[r2SCAN+rVV10] amorphous As2Se3 network, one Ar atom, saddle-point configuration at one amorphous cell's bottleneck, nearest atom 1.73 Å from the bottleneck center in the gas-free matrix, minimum penetrant–matrix distance Ar–As 3.21 Å (remark: a learned potential made the glass; the top is approximate, as no saddle converged): argon partial charge from Bader analysis = -0.05 e, max. glass-atom displacement = 1.54 angstrom, strain energy of the glass network = 0.73 eV
[r2SCAN on HSE06 geometries] argutite (germanium oxide), F_O-Vac_O complex, charge 0, spin 1/2, about C2v symmetry, nucleus: Ge with 4 O at 1.87 to 1.99 Å, with the most spin, mean of 2 alike (remark: the isotropic part lacks core polarization): isotropic hyperfine coupling A_iso of the ⁷³Ge nucleus = -800 MHz, ⁷³Ge axial hyperfine parameter b (defined by A∥ = a + 2b) = -4.60 MHz
[HSE06 on r2SCAN+rVV10 geometries] orthorhombic Ca5Ti4O13 (Cmc21): calculated E_g = 4.01 eV
[RPBE] magnesium diffusion along the Σ5 (310)[001] symmetric tilt grain boundary in fcc aluminum (remark: the same calculation in r2SCAN missed its lab check): segregation energy relative to the most stable site in bulk Al (negative = favourable) = -0.49 eV
[DD-r2SCAN] α-quartz SiO2 (P3221), S on O's site next to interstitial H, in its lowest form at each charge (remark: not checked against measurements): algebraically smallest eigenvalue of P_ij, the elastic dipole tensor, in the -1 charge state with E_F at the valence-band edge (positive if the crystal expands) = 6.3 eV, middle principal elastic dipole moment at charge -1, Fermi level at VBM (sign convention: positive expands the crystal) = 8.2 eV, P_1 in the -1 charge state for E_F = E_v (elastic dipole principal values ordered P_1 ≥ P_2 ≥ P_3, positive for dilatation of the crystal) = 11.2 eV
[HISS] β-silicon nitride, H_i-H_i complex, N↑ − N↓ equivalent to 1 μB at q = -1 and 0 μB at q = -2, higher-lying local minimum at q = -2 (remark: one charge is never the lowest (negative U); the pair isn't bound at some charges; this method missed its lab check): (-/2-) level relative to the valence band maximum = 6.10 eV, (-/2-) level's depth below the conduction band minimum = 0.52 eV
[binary-encounter-Bethe (BEB) theory on G0W0 levels//ωB97X-D3(BJ)] gaseous RuEt(CO)2, name: dicarbonyl(ethyl)ruthenium (remark: not checked against measurements): total electron impact ionisation cross-section at 10 eV = 0.601 Å², total electron impact ionisation cross-section at 12 eV = 1.71 Å², total electron impact ionisation cross-section at 15 eV = 3.39 Å², total electron impact ionisation cross-section at 20 eV = 7.21 Å², total electron impact ionisation cross-section at 30 eV = 12.9 Å², total electron impact ionisation cross-section at 50 eV = 17.6 Å²
[DFT-r2SCAN] tetragonal titanium trialuminide (I4/mmm), migration of the He interstitial, at the highest-energy saddle point for 3D diffusion, He coordinated by 2 Ti and 4 Al: d_min(He-Ti) = 1.90 angstrom, d_min(He-Al) = 2.06 angstrom, distance from He to the nearest ideal Al lattice site = 1.78 angstrom, jump length of He = 3.31 angstrom